DFT results

When the (110) surface plane of Fe5Pt4Pd (P2/m) (film thickness 4.6 Å) is calculated with HSE, the work function is 4.89 eV.
We ran r2SCAN-L on the (100) surface of MgZn2SSe2 (I-4m2) (9.9 Å film) and found that its ionization potential is 5.98 eV.
When a gold substitutional on zinc (next to 2 Ag, 2 Ti and 8 Zn) in TiAgZn6 (P4/mmm) (1 of 24 replaced) is calculated with r²SCAN, the density of states within about 0.4 eV of the Fermi level is 0.348 states/eV per atom.
When Fe5Ge3 (Im-3m) is calculated with PET-OMat-S (machine-learned potential), the Poisson's ratio (Hill average) is 0.312, the longitudinal speed of sound in a polycrystal is 5.811 km/s, the transverse speed of sound in a polycrystal is 3.039 km/s and the elastic Debye temperature is 446.7 K.
When the (110) surface of NaRaIrH6 (F-43m) (5.6 Å film) is calculated with r2SCAN+rVV10+SOC, the surface energy is 0.45 J/m².
When HfNbAu (P4/nmm) is calculated with GGA-PBEsol, the lowest optical phonon at the zone centre (negative if imaginary) is 67.83 cm⁻¹.
When Fe2Co3Ni3 (P-1) is calculated with EAM (force field), the volume is 11.1 Å³ per atom.
When In5GaAl3As9 (P1) (near configuration) is calculated with GGA-PBEsol, the interaction energy of the pair (negative for attraction) is -0.001 eV.
When a nitrogen substitutional on boron (site 1 of 3) in Ta3W3B4 (Cm) (1 of 12 replaced) is calculated with HSE, the substitution energy is 2.55 eV.
We ran r²SCAN on the (100) surface of La2AlSi (P21/m) (17.5 Å film) and found that its surface energy is 1.13 J/m².
We ran GGA-PBEsol on Mg substituting for Pd (4-fold site) in Pd2Si (P31m) (1 in 18) and found that its density of states within about 0.4 eV of the Fermi level is 0.174 states/eV per atom.
When a tin substitutional on zinc (8-fold site) in BaMg6Zn4 (P-6m2) (1 of 12 replaced) is calculated with r²SCAN, the substitution energy is -0.60 eV.
We ran DSH on RbC3O3 (C2/m) (remark: doubtful) and found that its calculated widest gap near the Fermi level is 2.893 eV.
We ran vdW-DF3-opt2 on a neutral Te-on-Ge antisite in Y3GeTe2 (P-3m1) (24-atom cell) and found that its density of states within about 0.4 eV of the Fermi level is 0.420 states/eV per atom.
When Hf4Zr4C4N (C2/m) is calculated with HISS, the volume is 15.3 Å³ per atom.
We ran N12 on an iron substitutional on rhodium in ZrRhPdNi (Pmmm) (1 of 8 replaced) (remark: doubtful) and found that its net spin moment of the cell is 3.913 μB.
We ran GGA-PBEsol on the (001) surface plane of Ag8Al (I4/mmm) (film thickness 6.1 Å) (remark: doubtful: the k-mesh, or the interpolation on it, may be too coarse) and found that its density of states within about 0.2 eV of the Fermi level is 0.271 states/eV per atom.
We ran GGA-PBEsol on Au3Sn2Sb2 (P-1) and found that its density of states within about 0.4 eV of the Fermi level is 0.405 states/eV per atom.
When Ag6SbAsO8 (P23) is calculated with GGA-PBEsol, the volume is 14.5 Å³ per atom.
We ran r2SCAN+rVV10 on Cu substituting for Ge in GeSb2Te4 (R3m) (1 in 4) and found that its substitution energy is 0.43 eV.
When the (100) surface plane of La3Zn2Sn2 (Immm) (film thickness 8.9 Å) is calculated with GGA-PBEsol, the work function is 3.34 eV.
When MnFe4PtNi2 (Cm) is calculated with DFT-LDA, the density of states within about 0.2 eV of the Fermi level is 1.075 states/eV per atom, the spin polarisation near the Fermi level is -37.52 % and the largest spin moment on one atom is 2.815 μB.
When PtBr2I2 (C2/m) is calculated with DD-RSH-CAM, the calculated widest gap near the Fermi level is 0.917 eV and the calculated gap between filled and empty levels is 0.917 eV.
We ran GGA-PBEsol on CaAg2Ga (Pnma) and found that its density of states within about 0.4 eV of the Fermi level is 0.361 states/eV per atom.
We ran SevenNet-0 (machine-learned potential) on PtBiSb (P213) and found that its formation energy is -0.36 eV per atom.
When a neutral Cu vacancy in TaPdCu4 (F-43m) (24-atom cell, from the pure elements) is calculated with MS0 (remark: doubtful: it includes the strain energy of another functional's geometry), the formation energy is 1.08 eV.
When In substituting for Sn (site 4 of 6) in Pd6NiAu2Sn6 (P3m1) (1 in 18) is calculated with GGA-PBEsol, the substitution energy is 0.00 eV.
We ran MACE-MPA-0 (machine-learned potential) on Co6Ni5 (P-1) and found that its bulk modulus is 218 GPa.
When CaPtGeSi2 (I4mm) is calculated with MACE-MPA-0 (machine-learned potential), the elastic constant C44 is 31.47 GPa, the Poisson's ratio (Hill average) is 0.358, the longitudinal speed of sound in a polycrystal is 4.573 km/s, the transverse speed of sound in a polycrystal is 2.152 km/s and the elastic Debye temperature is 272.0 K.
We ran GGA-PBEsol on InGaAl2P4 (Amm2) and found that its calculated widest gap near the Fermi level is 1.295 eV and its calculated gap between filled and empty levels is 1.295 eV.
When a neutral vacant silver site in AgGa2S3I (P1) (simulation box of 35 atoms) is calculated with GGA-PBEsol, the calculated widest gap near the Fermi level is 1.183 eV and the calculated gap between filled and empty levels is 0.000 eV.
When a neutral vacant nitrogen site (site 1 of 2) in In7N2PAs4 (Imm2) (simulation box of 28 atoms) is calculated with r²SCAN, the mean outward shift of the defect site's first shell of neighbours is 0.168 Å and the largest shift of a host atom is 0.963 Å.